Calculated properties

According to DD-PBE0 on HSE06 geometries, nitrogen on a lattice site complexed with sulfur on a lattice site (NSi–SSi) in diamond cubic Si [Fd-3m, #227] (charge 0, spin 1/2, about C3v symmetry, nucleus: Si with 4 Si at 2.35 to 2.36 Å, 3.84 Å from the atom with the most spin, mean of 3 alike) (remark: the cell is far too small for this state; sensitive to the k-mesh; the isotropic part lacks core polarization) has an isotropic HFCC of ²⁹Si of -11.8 MHz and an axial component b of the ²⁹Si hyperfine tensor (A∥ = a + 2b) of -0.45 MHz.

At the RPBE at r²SCAN's lattice level, nitrogen replacing oxygen complexed with nitrogen replacing oxygen (NO–NO) in anatase TiO2 (charge +2, Ci but nearly C2h symmetry, local vibrational mode: the only one, mainly a stretch of N-N) (remark: its lab check passed, but had no case like this) shows a harmonic vibrational frequency of 1525 cm-1.

According to r²SCAN+rVV10 on rescaled rev-vdW-DF2 geometries, Pd-substituted Al3Ti(110) (Al-terminated, one Al → Pd, site depth 5.4 Å) (remark: the same calculation in rev-vdW-DF2 missed its lab check on pure metals) has a substitution energy of Pd for Al relative to bulk Pd and bulk Al of -0.10 eV.

According to HSE06 on r²SCAN geometries, an O atom (bonded to 4 Ga; 2.48 Å from the defect) at an O vacancy (charge 0; the missing O was bonded to 3 Ga; nearest metals Ga at 1.6 Å, Ga at 1.7 Å, Ga at 1.8 Å, Ga at 3.2 Å and Ga at 3.4 Å) in Ga2O3 in the amorphous phase (remark: such values missed their lab check; a learned potential made the glass) has a NQCC C_Q for ¹⁷O of -1.87 MHz.

According to r²SCAN+rVV10 on rev-vdW-DF2 geometries, an ordered monolayer of the carboxylic acid C13H10O2 (R-COOH → RCOO* + ½ H2, R = biphenyl-4-yl) on pristine (111) facet of Ir (areal density 4.49 nm⁻², 2-molecule supercell) (remark: not checked against measurements; a thicker slab probably binds a little more strongly) has a SAM formation energy per molecule vs the unfunctionalized surface and gas-phase precursor (negative if exothermic) of -1.63 eV.

According to r²SCAN+rVV10, ZnEt2 adsorbed on bare diamond(100), with symmetric dimers (2×1) (coverage 0.99 per nm², reacted: split into ZnC2H5 (on C) and C2H5 (on C), 1 Zn-C bond opened) (remark: this method missed its lab check; other products may be lower) has an energy of reactive adsorption from the gas phase, negative for exothermic adsorption of -4.26 eV.

At the LC-ωPBE-D3(BJ)/SMD//B3LYP-D4 level, the aqueous cleavage of the Al-O bond of [Al(OH)3-OSi(OH)3]⁻ (a cluster model of a silicate of Al) by water (pure-water hydrolysis, 3 explicit water molecules added) (remark: this method missed its lab check; includes the metal's uptake of water; the metal may hold too few waters; forms with a further bridge, which can be much lower, were left out) shows a Gibbs free energy of activation for Al–O bond cleavage at 25 °C relative to the separated reactants of 57.7 kJ mol⁻¹.

According to DFT (r2SCAN), an O atom (bonded to 1 Ga and 2 Zn; 3.89 Å from the defect) at an O vacancy holding two H (charge +2; as one H on metal and a hydroxyl; the missing O was bonded to 2 Ga and 1 Zn; nearest metals Ga at 1.9 Å, Ga at 1.9 Å, Ga at 3.5 Å, Zn at 3.8 Å and Ga at 3.8 Å) in amorphous Ga-Zn mixed oxide with a molar Ga-to-Zn ratio of 1:1 (remark: not checked against measurements; a learned potential made the glass; includes a lasting rearrangement of the glass; without the cell's charged background, about 0.2 eV higher per unit of positive charge; with the core hole its sign may differ) has an O 1s XPS binding energy shift (initial-state approximation) referenced to the mean of all O sites in the defect-free film of -0.59 eV and a change in the atom's initial-state O 1s binding energy on introducing the defect of 0.15 eV.